* cubic cadmium beryllium selenide Cd3BeSe4 (P-43m): r2SCAN+rVV10 modulus of rigidity (G) 20.2 GPa, modulus of elasticity 54.5 GPa, Poisson ratio 0.35, ρ_calc 5.48 g/cm^3, bulk modulus under hydrostatic loading 59.5 GPa, elastic anisotropy (universal index) 0.74
* monoclinic La2O10Te2W (C2/c): DFT (r2SCAN) average electron effective mass 3.70 m₀
* Y3Ag3Bi4 (I-43d): r2SCAN+rVV10 elastic constant C11 113 GPa, elastic constant C12 49.7 GPa, elastic constant C44 37.0 GPa
* hexagonal La-Cu-Sn compound La6CuSn2 (P-62m): DFT (r2SCAN) Curie temperature TC 101 K, magnetic ordering temperature in the mean-field approximation 131 K, Weiss temperature 131 K, spin wave (SW) bandwidth WSW 194 meV
* tetragonal Mg-Pt compound MgPt2 (I41/amd): DFT (r2SCAN) imaginary part of the interband dielectric function at 0.5 eV 87, imaginary part of the interband dielectric function at 0.75 eV 62, imaginary part of the interband dielectric function at 1 eV 52, imaginary part of the interband dielectric function at 1.25 eV 44, imaginary part of the interband dielectric function at 1.5 eV 32, imaginary part of the interband dielectric function at 2 eV 21
* Rb2AuHCl6 (I4/mmm): r2SCAN+rVV10 cell volume per atom 26 Å³/atom
* orthorhombic W-Rh-Pt compound WRhPt (Imm2): DFT (r2SCAN) theoretical Eg 0.0 eV
* orthorhombic sodium lithium zinc bromide Na2LiZnBr5 (Cmc21): r2SCAN+rVV10 mean Bader effective charge QB of Na 0.89 e, mean Bader effective charge QB of Li 0.91 e, mean Bader effective charge QB of Zn 1.01 e, mean Bader effective charge QB of Br -0.74 e
* monoclinic Ba-Ga-Sn compound Ba3Ga8Sn3 (C2/m): DFT (r2SCAN) cell volume per atom 25 Å³/atom
* monoclinic strontium iron tantalum oxide Sr2FeTaO6 (P21/c): r2SCAN+U d ln M/d ln V 0.04, bulk modulus under hydrostatic loading 173 GPa
* rhombohedral Be2Cl8CsSb (R-3): hybrid DFT (HSE06) theoretical Eg 4.2 eV
* AgMnBr5 (P1): r2SCAN+U+rVV10 hole mass 6° off [110] 4.3 m₀, hole eff. mass (14° from ab-plane normal) 9.5 m₀, hole mass 14° off [1−10] 18 m₀
* monoclinic sodium chromium vanadium oxide Na3Cr3VO8 (C2): hybrid DFT (HSE06) theoretical minimum direct energy gap 3.03 eV
* Rb3U3TiS8 (R-3m): r2SCAN+rVV10 U 6d partial density of states at the Fermi level per eV per U atom 0.25, U 5f partial density of states at the Fermi level per eV per U atom 0.60, Ti 3d partial density of states at the Fermi level per eV per Ti atom 1.11, S 3p partial density of states at the Fermi level per eV per S atom 0.052
* Ca8SnBi5 (I-4): r2SCAN+rVV10 electric field gradient Vzz at Sn 3.82 ×10²¹ V/m², η of the EFG at Sn 0.00
* tetragonal calcium titanium palladium arsenide Ca2TiPd3As4 (P-4m2): DFT (r2SCAN) mean Ca Bader volume 14.1 Å³, mean Ti Bader volume 11.8 Å³, mean Pd Bader volume 21.0 Å³, mean As Bader volume 22.5 Å³